{"compound": "HfO2 in the polar orthorhombic Pca2_1 structure with Ce replacing 12.5% of the cations, the dopants filling adjacent (001) cation planes of the polar phase in turn", "system": "zero stress, Hf28Ce4O64 supercell, lowest-energy unconstrained polarization switching path found for 32 formula units", "method": "r²SCAN+rVV10", "remark": "not checked against measurements", "switching barrier [meV per formula unit]": 49.1}
{"compound": "Si-I", "system": "Au at a substitutional site neighboring a F interstitial defect, charge +1, spin 1/2, about Cs symmetry, nucleus: Si with 4 Si at 2.35 to 2.36 Å, 3.69 Å from the atom with the most spin, mean of 2 alike", "method": "r²SCAN on HSE06 geometries", "remark": "the isotropic part lacks core polarization", "isotropic ²⁹Si hyperfine coupling a [MHz]": -17.6, "axial ²⁹Si hyperfine coupling b (A∥ = a + 2b) [MHz]": -2.85}
{"compound": "tetragonal (P42/nmc) ZrO2 with Ce on 12.5% of the cation sites", "system": "clamped to the polar phase's (001) plane at +2% biaxial strain, in its own lowest orientation, one quasi-random Zr28Ce4O64 cell", "method": "DFT-r2SCAN", "remark": "the same calculation in r2SCAN+rVV10 missed its lab check; the tetragonal cell is distorted, and is tetragonal only on average", "mean static permittivity (at fixed strain)": 21.2, "static permittivity normal to the film (at fixed strain, with its fourfold axis in the film's plane)": 22.9, "lowest principal static permittivity (at fixed strain)": 16.8, "middle principal static permittivity (at fixed strain)": 23.2, "highest principal static permittivity (at fixed strain)": 23.7}
{"compound": "Ta3N5", "space_group": "Cmcm", "system": "H on N's site, on the 8f site with 3 Ta neighbours at a mean 2.01 Å", "method": "DD-RSH-CAM", "distance from the H atom to its nearest neighbour, Ta (charge +2) [Å]": 2.10, "displacement of the H atom from the lattice site (charge +2) [Å]": 0.10}
{"compound": "methylated a-SiO2 representing SiOCH, with surface densities of 2.8 nm⁻² for Si-CH3 and 1.4 nm⁻² for OH", "system": "(1-ethyl-1,4-cyclohexadiene)(ethylbenzene)ruthenium adsorbed on a full inhibitor layer of bis(dimethylamino)dimethylsilane (bound by SiMe2(NMe2)2 + H* → SiC4H12N* + C2H7N; 0.7 per nm²), cell footprint 1.45 nm²", "method": "r²SCAN+rVV10", "remark": "one patch of a glass that a learned potential made; the slab may have a lower form", "shortest distance from the molecule's H to an inhibitor's H [Å]": 2.22, "height of the precursor's Ru above the undisturbed layer's top heavy atom [Å]": 0.5, "net Bader charge of the adsorbed molecule [e]": 0.02}
{"compound": "bare Ta(110)", "system": "ordered monolayer of the carboxylic acid C13H26O2 (R-COOH → RCOO* + ½ H2, R = dodecyl), 5.21 molecules per nm², 2 per cell", "method": "r²SCAN+rVV10 on rev-vdW-DF2 geometries", "remark": "not checked against measurements; a carboxylate has bent over, and binds through its carbon too", "reaction energy per molecule (from the uncoated surface and the gas, negative if favourable) [eV]": -3.81}
{"compound": "monoclinic HfO2", "space_group": "P21/c", "system": "Si on Hf's site, net spin 1 μB at charge +1 and 0 μB at charge 0", "method": "DFT-r2SCAN", "remark": "from an extrapolated curve; such values missed their lab check", "relaxation energy (charge +1, from the geometry of charge 0) [eV]": 0.82, "Huang Rhys factor (charge +1, from the geometry of charge 0)": 25}
{"compound": "gas-phase dissociative ionization e⁻ + Ir(allyl)(CO) → Ir(allyl) + CO⁺ + 2 e⁻", "method": "r²SCAN-D4//ωB97X-D3(BJ)", "remark": "not checked against measurements", "thermochemical threshold energy at 0 K [eV]": 16.77}
{"compound": "TaB2", "space_group": "P6/mmm, hexagonal", "system": "Cu diffusing interstitially", "method": "PBEsol on r²SCAN geometries", "remark": "not checked against measurements", "migration barrier (in all three dimensions) [eV]": 3.32, "solution energy at the highest saddle (against bulk Cu) [eV]": 9.33, "energy of the true interstitial above the lowest form, where it takes a host atom's site [eV]": 3.06, "migration barrier as a true interstitial, never resting on a host atom's site [eV]": 0.26}
{"compound": "reaction MoHCp(CO)2* → MoHCp(CO)* + CO* on Mo(110)", "method": "rev-vdW-DF2", "remark": "this method puts whole depositions too far uphill", "reaction energy (each species adsorbed separately) [eV]": 0.32}
{"compound": "amorphous In-Ga-Zn oxide (In:Ga:Zn = 3:1:1)", "system": "O atom (of a hydroxyl; neighbours Ga at 1.85 Å (which has 4 O), In at 2.10 Å (5 O); H at 0.997 Å; 1.0 Å from the defect) at interstitial H (charge -1; as a hydroxyl; nearest metals Ga at 2.5 Å, In at 2.7 Å, In at 3.0 Å, In at 3.0 Å and In at 3.3 Å)", "method": "DFT-r2SCAN", "remark": "such values missed their lab check; a learned potential made the glass; it may ionize in a larger cell; metals trap two of the electrons, and in HSE06 such forms are almost never as stable as charge +1; includes a lasting rearrangement of the glass", "quadrupole coupling C_Q of ¹⁷O [MHz]": 7.44, "field-gradient asymmetry η": 0.49}
{"compound": "splitting of a free RuH2(CO)4 molecule into neutral RuH(CO)4 and H fragments", "method": "r²SCAN-D4//ωB97X-D3(BJ)", "remark": "not checked against measurements", "bond dissociation energy at 0 K [eV]": 2.96}
{"compound": "reaction NiCl* → Ni* + Cl* on Al/Ni-terminated NiAl(110) precovered with 7.5 AlCl per nm²", "system": "0.94 nm² of surface per periodic cell", "method": "RPBE//rev-vdW-DF2", "remark": "the layer rearranges into a higher form than its reference, and a lower one may exist; an adsorbed state may be short-lived; the barrier may be far too high, as the top wasn't joined to the reactant; no saddle, as the path falls straight to the products", "energy of the proposed path's top above the separately adsorbed products [eV]": 1.11}
{"compound": "the gas-phase silylation CoCl2 + SiH4 → Co(SiH3)Cl + HCl", "method": "ωB97M-V//ωB97X-D3(BJ)", "remark": "not checked against measurements; the saddle lies below the separated products", "activation enthalpy at 298 K (from separated reactants, quartet path) [kJ/mol]": 133.5}
{"compound": "H-terminated Si0.5Ge0.5(100)-(2×1) with one H per dimer atom", "system": "etch step (*GeH)(*Si)2SiH + H2O(g) → (*GeH)(*Si)SiH(OH) + *SiH (H2O breaking the Si-Si back bond), Si site with initial bond lengths Si–H 1.49 Å, Si–Si 2.35 and 2.36 Å, Si–Ge 2.46 Å, cleavage of the 2.36 Å bond, 1.22 nm² surface cell", "method": "HSE06-D3(BJ)//r²SCAN+rVV10 with a ωB97M-V cluster correction", "remark": "r2SCAN+rVV10 missed its lab check on barriers; one random arrangement of the alloy", "activation barrier (from the adsorbed state) [eV]": 1.63, "transition-state energy (relative to the separated reactants) [eV]": 1.39, "reverse barrier [eV]": 1.61, "overall barrier (largest rise from any state to a later one) [eV]": 1.63}
{"compound": "T-phase (P42/nmc) ZrO2 (001) film with 6 layers of metal ions and vacuum on both sides", "system": "hkl in the 3.6 × 3.6 × 5.2 Å cell setting, O → 2 F substitution at a coverage of 2 per 26 Å² on each surface", "method": "one-shot HSE06 on r²SCAN+rVV10 orbitals and geometries", "remark": "not checked against measurements; it may have no barrier to the lower form; only metastable; the k-mesh can miss a band edge", "electron affinity (from the bulk band edge, face with the higher vacuum level) [eV]": 3.64, "electron affinity (from the bulk band edge, face with the lower vacuum level) [eV]": 3.62}
{"compound": "non-polar orthorhombic (Pbcn) HfO2 with uncompensated vacancies on 1.56% of the O sites", "system": "clamped to the polar phase's (001) plane at -2% biaxial strain, in its own lowest orientation, Hf32O63 cell", "method": "r²SCAN+rVV10", "effective coordination number of Hf": 5.7, "mean bond length of Hf [Å]": 2.075, "effective coordination number of O": 2.9, "mean bond length of O [Å]": 2.075}
{"compound": "*CH2 → *CH + *H on Ir(111) predosed with iodine to 5.8 atoms nm⁻²", "system": "1.03 nm² of surface per periodic cell", "method": "rev-vdW-DF2", "remark": "this method missed its lab check on clean surfaces' barriers; the saddle is mainly another motion than the bond's breaking; the clean surface's value is doubtful", "energy of the transition state less that on the clean surface, both relative to the gas [eV]": 0.49}
{"compound": "gaseous Se(vinyl)2", "system": "name: divinylselenium", "method": "binary-encounter-Bethe (BEB) theory on Hartree-Fock orbitals with an ωB97M-V threshold", "remark": "not checked against measurements", "total electron-impact ionization cross section at 10 eV [Å²]": 0.525, "total electron-impact ionization cross section at 12 eV [Å²]": 1.23, "total electron-impact ionization cross section at 15 eV [Å²]": 2.97, "total electron-impact ionization cross section at 20 eV [Å²]": 5.84, "total electron-impact ionization cross section at 30 eV [Å²]": 9.98, "total electron-impact ionization cross section at 50 eV [Å²]": 13.2}
{"compound": "bare Ge(111), with adatoms and rest atoms (2×2)", "system": "etch step NF3(g) → F (on 1 Ge) + NF2 (near the surface, with no covalent bond to it) (NF3 breaking its N-F bond), simulation cell with a 1.66 nm² cross-section parallel to the surface", "method": "HSE06-D3(BJ)//r²SCAN+rVV10", "remark": "not checked against measurements; the path was followed in a higher electronic state", "reaction energy (from the separated reactants to the product) [eV]": -1.93}
{"compound": "TaN", "space_group": "P-6m2, hexagonal", "system": "Cu diffusing interstitially", "method": "PBEsol on r²SCAN geometries", "remark": "not checked against measurements; a lower path may be missing", "migration barrier (in all three dimensions) [eV]": 4.01, "solution energy at the highest saddle (against bulk Cu) [eV]": 11.65}
{"compound": "the reaction CH3CO* → CH2CO* + H* on Ni(111)", "method": "RPBE//rev-vdW-DF2", "remark": "not checked against measurements", "reaction energy (each species adsorbed separately) [eV]": 0.43}
{"compound": "sinoite (Si2ON2)", "system": "K-on-Si substitution", "method": "DD-RSH-CAM", "zero phonon line (electron capture at charge -1) [eV]": 4.40, "relaxation energy (electron capture at charge -1) [eV]": 1.22, "mean phonon energy (electron capture at charge -1) [meV]": 93, "classical barrier to nonradiative capture (electron capture at charge -1) [eV]": 2.07, "emission peak if radiative (electron capture at charge -1) [eV]": 3.18, "emission width at 300 K (electron capture at charge -1) [eV]": 0.81}
{"compound": "gaseous BEt", "method": "PBE0-D3(BJ)", "dipole moment [D]": 3.06, "HOMO energy [eV]": -6.04, "calculated HOMO-LUMO gap [eV]": 4.55, "zero-point energy [kJ/mol]": 169.0, "standard entropy at 298 K [J/(mol K)]": 271, "harmonic wavenumber of the strongest infrared band [cm-1]": 1296}
{"compound": "ClF3 on TiN(111) with the next N layer replaced by a full layer of O", "system": "molecular adsorption, coverage 1.08 nm⁻²", "method": "rev-vdW-DF2", "remark": "not checked against measurements; an idealized termination; at best metastable, as a reacted form is lower in r2SCAN+rVV10", "adsorption energy (negative if bound) [eV]": -0.32}
{"compound": "cyclo[C(C(CH2)2)CCHC(CH3)CHCH]* + O* → cyclo[C(C(CH)(CH2))CCHC(CH3)CHCH]* + OH* on Ru(10-15)", "method": "optB88-vdW//rev-vdW-DF2", "remark": "not checked against measurements", "reaction energy (each species adsorbed separately) [eV]": 0.02}
{"compound": "indium zinc oxide (amorphous, 1 In per 3 Zn)", "system": "O atom (neighbours Zn at 1.97 Å (which has 5 O), Zn at 1.98 Å (4 O), Zn at 2.02 Å (5 O), In at 2.21 Å (6 O)), sample 1, generated by quenching, no defect introduced", "method": "DFT-r2SCAN", "remark": "not checked against measurements; a learned potential made the glass", "initial-state O 1s binding-energy shift (relative to its element's mean in the defect-free film) [eV]": -0.36}
{"compound": "the gas-phase dissociative electron attachment e⁻ + AlMe2Et → AlMe2 + C2H5⁻", "method": "ωB97M-V//ωB97X-D3(BJ)", "remark": "not checked against measurements", "thermochemical threshold energy at 0 K [eV]": 3.61}
{"compound": "bare W(110)", "system": "surface W atom (bonded to 10 W, and to C and Mo of the adsorbate; level with the adsorbate-free surface's top heavy atom; one of 3 alike) beside reacted Mo(CO)6 (split into C5MoO5 (on W) and CO (on W)), coverage 0.88 per nm²", "method": "RPBE ΔSCF on r²SCAN+rVV10 geometries", "remark": "its lab check passed, but had no case like this; other products may be lower", "core-level W 4f7/2 binding energy (from the Fermi level, calibrated to one measured line) [eV]": 31.15, "core-level W 4f7/2 binding-energy shift (relative to the substrate's own line) [eV]": -0.24}
{"compound": "Lu,Ta-codoped polar orthorhombic Hf0.5Zr0.5O2 (Pca2₁) with 6.25% Lu and 6.25% Ta on the cation sites", "system": "zero stress, one Hf14Zr14Lu2Ta2O64 SQS supercell, coherent switching path through the t-phase", "method": "DFT (LDA)", "remark": "the same calculation in r2SCAN+rVV10 missed its lab check; real films switch at far lower fields", "intrinsic coercive field from the path's steepest slope (forward) [MV/cm]": 13.9, "intrinsic coercive field from the path's steepest slope (backward) [MV/cm]": 14.1}
{"compound": "the gas-phase dissociative ionization e⁻ + SiF2(OSiH3) → SiF(OSiH3) + F⁺ + 2 e⁻", "method": "PBE0-D3(BJ)//ωB97X-D3(BJ)", "remark": "not checked against measurements", "thermochemical threshold energy at 0 K [eV]": 22.00}
{"compound": "aqueous conversion of [Ce(HO2)2(OH)(H2O)3] (capped trigonal prismatic, doublet, ligand bound by 2 O and 1 OH, protonated at O and coordinated O) to [Ce(HO2)2(OH)(H2O)2] (pentagonal bipyramidal, doublet, ligand bound by 2 O and 2 OH, protonated at coordinated O ×2)", "system": "balanced by liquid water; ligand, in any protonation state: peroxide", "method": "ωB97M-V/SMD//B3LYP-D4 with 12 explicit outer waters and a learned potential's vibrations", "remark": "not checked against measurements; unsure by about 10 kJ/mol", "standard Gibbs energy change at 25 °C [kJ/mol]": 25.0}